DFT results

copper aluminum ditelluride (space group I4̄2d)
functional: derived from a search for surface states (r2SCAN)
remark: may differ on a face or cut of like energy
semilocal E_g(surface)/E_g(bulk): 69 %

wurtzite beryllium selenide (space group P6₃mc)
functional: derived from a search for surface states (r2SCAN)
remark: may differ on a face or cut of like energy
semilocal E_g(surface)/E_g(bulk): 92 %

Cu₂MgSiSe₄ (space group I4̄2m)
functional: derived from a search for surface states (r2SCAN+rVV10)
semilocal E_g(surface)/E_g(bulk): 100 %

CaSi₄O₉ (space group P2₁)
functional: derived from a search for surface states (r2SCAN)
semilocal E_g(surface)/E_g(bulk): 97 %

CuBe₂AlTe₄ (space group I4̄)
functional: derived from a search for surface states (r2SCAN+rVV10)
semilocal E_g(surface)/E_g(bulk): 69 %

AgAl₃AsPS₂ (space group Pmc2₁)
functional: derived from a search for surface states (r2SCAN)
semilocal E_g(surface)/E_g(bulk): 98 %

Mg₄InSbTe₄ (space group Cm)
functional: derived from a search for surface states (r2SCAN)
remark: may differ on a face or cut of like energy
semilocal E_g(surface)/E_g(bulk): 98 %

cadmium perrhenate (space group Pa3̄)
functional: derived from a search for surface states (r2SCAN)
semilocal E_g(surface)/E_g(bulk): 86 %

Mg₆ZnAlSbTe₇ (space group Pm)
functional: derived from a search for surface states (r2SCAN+rVV10)
remark: may differ on a face or cut of like energy; a learned potential puts a cut that couldn't be used 0.07 J/m² lower
semilocal E_g(surface)/E_g(bulk): 87 %

CdZnBe₂Te₄ (space group I4̄)
functional: derived from a search for surface states (r2SCAN+rVV10)
semilocal E_g(surface)/E_g(bulk): 96 %

Cd₂SiTe₄ (space group I4̄)
functional: derived from a search for surface states (r2SCAN+rVV10)
semilocal E_g(surface)/E_g(bulk): 71 %

CaMg₂AsP (space group Pnma)
functional: derived from a search for surface states (r2SCAN)
semilocal E_g(surface)/E_g(bulk): 68 %

wurtzite beryllium telluride (space group P6₃mc)
functional: derived from a search for surface states (r2SCAN+rVV10)
remark: may differ on a face or cut of like energy
semilocal E_g(surface)/E_g(bulk): 92 %

Mg₃In₂AlP₃Se₂S (space group Pmn2₁)
functional: derived from a search for surface states (r2SCAN+rVV10)
semilocal E_g(surface)/E_g(bulk): 99 %

Cu₈SiS₆ (space group Pmn2₁)
functional: derived from a search for surface states (r2SCAN)
semilocal E_g(surface)/E_g(bulk): 93 %

AgZn₂AlTe₄ (space group I4̄2m)
functional: derived from a search for surface states (r2SCAN+rVV10)
remark: may differ on a face or cut of like energy
semilocal E_g(surface)/E_g(bulk): 100 %

InAlO₃ (space group Pna2₁)
functional: derived from a search for surface states (r2SCAN)
remark: may differ on a face or cut of like energy; a learned potential puts a cut that couldn't be used 0.26 J/m² lower
semilocal E_g(surface)/E_g(bulk): 61 %